DFT results

the aqueous cleavage of the Si-O bond of Si(OH)3-OSi(CH3)3 (a cluster model of a silylated oxide or low-k film) by HF, 3 further explicit waters, etchant at 1 mol/L, associative path by B3LYP-D4/C-PCM (remark: this method missed its lab check) => ΔG at 25 °C from the lower to the upper of the two points defining the ωB97M-V barrier 72.1 kJ mol⁻¹
aqueous cleavage of the Sn-O bond of Sn(CH3)2(OH)-OSn(OH)2CH3 (a cluster model of a tin-oxo resist) by HF with H3O⁺, 3 extra explicit H2O, [preassociated etchant] = 1 M, via initial coordination of the entering group to the metal by B3LYP-D4/C-PCM (remark: this method missed its lab check; a lower path may exist; the metal has fewer neighbors than in many solids, so may react far more easily than its film; the metal may hold too few waters; ωB97M-V's barriers on metals are below measured ones; forms with a further bridge, which can be much lower, were left out) => ΔG at 25 °C from the lower to the upper of the two points defining the ωB97M-V barrier 49.9 kJ mol⁻¹
splitting of the Si–Si bond of the SiGe model cluster SiF₃-Si(SiH₃)₂GeH₃ in water with HF₂⁻ as the etching species, microsolvated by 3 extra waters, 1 mol/L etchant, associative route by B3LYP-D4/C-PCM (remark: this method missed its lab check) => ΔG at 25 °C from the lower to the upper of the two points defining the ωB97M-V barrier 55.0 kJ mol⁻¹
Si–C bond cleavage in the SiC or SiCO cluster model SiF₃-CH₂CH₂SiH₃ by F⁻ in aqueous solution, microsolvated by 3 extra waters, 1 mol/L etchant, associative route by B3LYP-D4/C-PCM (remark: this method missed its lab check) => ΔG at 25 °C from the lower to the upper of the two points defining the ωB97M-V barrier 136.4 kJ mol⁻¹
Ge–Ge bond rupture on OH⁻ attack in aqueous medium (germanium represented by the cluster GeH₂(GeH₃)–GeH₃), extra explicit H2O: 4, etchant: 1 mol/L, pathway: direct, no adduct by B3LYP-D4/C-PCM (remark: this method missed its lab check; ωB97M-V's barriers for Ge and SiGe are far above those from measured etch rates) => ΔG at 25 °C from the lower to the upper of the two points defining the ωB97M-V barrier 110.6 kJ mol⁻¹
NH₃-promoted aqueous hydrolysis of the Si-Si bond of Si(SiH₃)₃-SiH₃ (Si cluster model), microsolvated by 3 extra waters, 1 mol/L etchant, associative route by B3LYP-D4/C-PCM (remark: this method missed its lab check) => ΔG at 25 °C from the lower to the upper of the two points defining the ωB97M-V barrier 123.5 kJ mol⁻¹
the aqueous oxidation of the Si-C bond of Si(OSiH3)(OH)2-CH3 (a cluster model of a low-k organosilicate) by H2O2 with F⁻, 3 further explicit waters, etchant at 1 mol/L, its parts already together, multistep oxidation by B3LYP-D4/C-PCM (remark: this method missed its lab check) => ΔG at 25 °C from the lower to the upper of the two points defining the ωB97M-V barrier 147.5 kJ mol⁻¹
silicon-germanium bond oxidation by an aqueous etchant of H₂O₂ plus HF in the SiH(GeH₃)₂-GeH₃ cluster used to model SiGe, 3 additional explicit water molecules, 1 M preassociated etchant, stepwise oxidation by B3LYP-D4/C-PCM (remark: this method missed its lab check; ωB97M-V's barriers for Ge and SiGe are far above those from measured etch rates) => ΔG at 25 °C from the lower to the upper of the two points defining the ωB97M-V barrier 128.9 kJ mol⁻¹
the aqueous cleavage of the Si-O bond of Si(CH3)(OH)2-OSi(OH)3 (a cluster model of a low-k organosilicate) by F⁻ with NH4⁺, 3 further explicit waters, etchant at 1 mol/L, its parts already together, associative path by B3LYP-D4/C-PCM (remark: this method missed its lab check) => ΔG at 25 °C from the lower to the upper of the two points defining the ωB97M-V barrier 61.1 kJ mol⁻¹
rupture by the aqueous OH⁻ anion of the silicon-silicon bond in the Si(OSiH₃)(SiH₃)₂-SiH₃ cluster used to model silicon covered by its native oxide, microsolvated by 3 extra waters, 1 mol/L etchant, associative route by B3LYP-D4/C-PCM (remark: this method missed its lab check) => ΔG at 25 °C from the lower to the upper of the two points defining the ωB97M-V barrier 41.4 kJ mol⁻¹
water-only wet step that hydrolyses the Si-O bond of SiF₃-OSi(CH₃)₃ (silylated oxide or low-k film cluster model), microsolvated by 3 additional waters, in pure water, associative channel by B3LYP-D4/C-PCM (remark: this method missed its lab check) => ΔG at 25 °C from the lower to the upper of the two points defining the ωB97M-V barrier 45.5 kJ mol⁻¹
the aqueous cleavage of the Si-O bond of SiH3-OH by acid hydrolysis with H3O⁺, 3 further explicit waters, etchant at 1 mol/L, associative path by B3LYP-D4/C-PCM (remark: this method missed its lab check; probably too high, as the hydronium must stay beside the bond) => ΔG at 25 °C from the lower to the upper of the two points defining the ωB97M-V barrier 48.3 kJ mol⁻¹
the aqueous cleavage of the Si-Ge bond of SiH3-GeH3 (a cluster model of SiGe) by F⁻ with NH4⁺, 3 further explicit waters, etchant at 1 mol/L, its parts already together, associative path by B3LYP-D4/C-PCM (remark: this method missed its lab check; ωB97M-V's barriers for Ge and SiGe are far above those from measured etch rates) => ΔG at 25 °C from the lower to the upper of the two points defining the ωB97M-V barrier 93.1 kJ mol⁻¹
HF₂⁻ attack on Zn(OH)(H₂O)₂–OSn(OH)₃ with Zn–O bond rupture in water (molecular model of indium, gallium, zinc or tin oxides such as IGZO or ITO), explicit solvation by 3 further H2O, 1 mol dm⁻³ etchant, mechanism in which the metal first coordinates the new ligand by B3LYP-D4/C-PCM (remark: this method missed its lab check; the metal has fewer neighbors than in many solids, so may react far more easily than its film; the metal may hold too few waters; ωB97M-V's barriers on metals are below measured ones; forms with a further bridge, which can be much lower, were left out) => ΔG at 25 °C from the lower to the upper of the two points defining the ωB97M-V barrier 35.2 kJ mol⁻¹
aqueous-phase rupture of the Hf–N linkage in HfF₃-NHHf(OH)₃, a molecular model of surface-oxidised hafnium nitride, by water alone, hydrolyzed in pure water, 3 more waters included explicitly by B3LYP-D4/C-PCM (remark: this method missed its lab check; the metal has fewer neighbors than in many solids, so may react far more easily than its film; the metal may hold too few waters; ωB97M-V's barriers on metals are below measured ones; forms with a further bridge, which can be much lower, were left out) => ΔG at 25 °C from the lower to the upper of the two points defining the ωB97M-V barrier 50.6 kJ mol⁻¹
the aqueous cleavage of the Si-N bond of Si(OH)3-N(CH3)SiH3 (a cluster model of SiCN) by F⁻, 3 further explicit waters, etchant at 1 mol/L, associative path by B3LYP-D4/C-PCM (remark: this method missed its lab check; ωB97M-V's Si-N barriers are far below those from measured etch rates) => ΔG at 25 °C from the lower to the upper of the two points defining the ωB97M-V barrier 74.9 kJ mol⁻¹